| Crystal | Space group | Theory | Energy of mixing from Co2VSi3 and Ni2VSi3 in the P-4m2 structure [meV/atom] |
|---|---|---|---|
| CoNiVSi3 | I212121 | AM05 | -41.17 |